Simulation summary

DFT (PBEsol) run on MnFe6Pt (P4/mmm), uniaxial strain ∥ [110]: +1% finished: net magnetic moment μ = 2.16 μB/atom